DFT results

Within r²SCAN+rVV10, a (1 0 0)-oriented NaCl-type TbSe surface is found to have a surface formation energy of 0.7 J/m2. Within r²SCAN+rVV10, AsSe2 (C2) is found to have a shear modulus G of 9 GPa and a Young's modulus of 24 GPa. Within r²SCAN, a (1 3 1)-oriented Mn₃Al₂Ge surface (Cmmm, #65) is found to have a r2SCAN molecular adsorption energy of N₂ of -0.17 eV. Within r²SCAN, Zr₆N₅ (C2/m, #12) is found to have an electrical resistivity of a square nanowire 8 nm wide at 300 K (r2SCAN) of 53.8 μΩ cm. Within RPBE, a (101̄0)-oriented Ta₅Ga₃B surface (P6₃/mcm, #193) is found to have a RPBE adsorption energy of H of -0.766 eV. CsBi₂Br₇ (P1̄, #2) was studied in HSE06, where its theoretical electronic band gap equals 3.7 eV. Cl in an interstitial position (Clᵢ) in ordered ZnTe₀.₇₅Se₀.₂₅ (P4̄3m, #215) was studied in r²SCAN+rVV10, against HSE06's band edges, where its donor ionization energy equals 1.27 eV, its acceptor ionisation energy (E_A − E_V) equals 0.82 eV and its energy separation between the deepest defect level and the nearest band edge equals 0.82 eV. Within r²SCAN+rVV10, CsZr₂Br₉ (P2/c, #13) is found to have a net magnetic moment μ of 0.0 Bohr magnetons per atom. Within r²SCAN, a (1 3 0)-oriented Hf₃SnN surface (Cmcm, #63) is found to have a surface formation energy of 1.4 J/m2. A neutral vacancy on the O sublattice (V_O) in Li₂SiO₃ (Cmc2₁, #36) was studied in r²SCAN, where its net moment change per monovacancy (ΔM_vac) equals 0.00 μ_B. Within r²SCAN, a (0 1 0)-oriented wurtz-stannite Li₂CdGeO₄ surface is found to have a valence band maximum below the vacuum level of 6.4 eV. Cu₂GaAlS₄ (I4̄, #82) was studied in HSE06, where its valence-band N_v*K* at the HSE06 level equals 1.0, its m_h* in the lightest direction (HSE06) equals 0.90 mₑ, its largest principal hole effective mass (HSE06) equals 1.31 mₑ, its smallest HSE06-calculated vertical energy distance from the hole band to the next band near the VB edge equals 0.07 eV, its assured hole Fermi surface complexity factor (HSE06) equals 1.0 and its assured m*_DOS,h (HSE06) equals 1.11 mₑ. Within r²SCAN+rVV10, Th2Os2Ga (C2/c) is found to have a formation energy of -0.4 eV per atom. Within the study of a defect (r²SCAN+rVV10, along one configuration coordinate), a Cr substitutional on Si (Cr_Si) in Ag₂MgSiTe₄ (I4̄2m, #121) is found to have a defect luminescence FWHM at 300 K of 0.22 eV and a Huang–Rhys parameter S of the defect center of 12.3. Within an optimally tuned hybrid (PBE-based), chalcopyrite AgGaSe2 (I-42d) is found to have an optimally tuned short-range exact-exchange fraction of 30.7 % and a spread of the Wannier function used for tuning of 2.44 Å². a (0 0 1)-oriented NbRhSi surface (Pnma, #62) was studied in r²SCAN, where its surface formation energy equals 2.9 J/m2.